Calculated properties

At the RPBE//r2SCAN+rVV10 level, the reaction Hf* + F* + C2H6(g) → Hf(C2H5)* + HF(g) at a top Hf atom (originally bonded to 5 F and 1 O) on amorphous HfO2 with 6.7 F per nm² (1.19 nm² cell) (remark: not checked against measurements; one patch of a glass that a learned potential made; the surface is metastable, as it has a lower form) shows a reaction energy ΔE for taking up the ligand of 2.47 eV.
According to r2SCAN+rVV10, the reaction Al(hfac)* + F* + Hhfac(g) → Al(hfac)2* + HF(g) at a top Al atom (originally bonded to 5 F) on amorphous AlF3 (1.39 nm² cell) (remark: not checked against measurements; crowded by its periodic images; one site of one small amorphous model) has a reaction energy ΔE for taking up the ligand of -0.25 eV.
At the rev-vdW-DF2//r2SCAN+rVV10 level, the reaction Al* + PMe3(g) → Al(PMe3)* at a top Al atom (originally bonded to 2 O and 2 F) on amorphous Al2O3 with 7.2 F per nm² (1.11 nm² cell) (remark: not checked against measurements; one patch of a glass that a learned potential made; the surface is metastable, as it has a lower form) shows a reaction energy ΔE for taking up the ligand of -1.51 eV.
At the rev-vdW-DF2//r2SCAN+rVV10 level, the reaction Zr(OCH3)* + F* + CH3OH(g) → Zr(OCH3)2* + HF(g) at a top Zr atom (originally bonded to 6 F) on β-ZrF₄ (100) surface (A = 1.54 nm² per surface cell) (remark: not checked against measurements; a state may be metastable) shows a reaction energy ΔE for taking up the ligand of 0.26 eV.
According to rev-vdW-DF2//r2SCAN+rVV10, the reaction Zr(HCOO)2* + HCOOH(g) → Zr(HCOO)3* + H* (on O) at a top Zr atom (originally bonded to 6 O) on bare m-ZrO₂(1̄11) surface (A = 1.33 nm² per surface cell) (remark: not checked against measurements; a state may be metastable) has a reaction energy ΔE for taking up the ligand of -1.48 eV.
At the r2SCAN+rVV10 level, the reaction Zr(THF)* + THF(g) → Zr(THF)2* at a top Zr atom (originally bonded to 6 F) on β-ZrF₄ (100) surface (A = 1.54 nm² per surface cell) (remark: not checked against measurements) shows a reaction energy ΔE for taking up the ligand of -1.04 eV.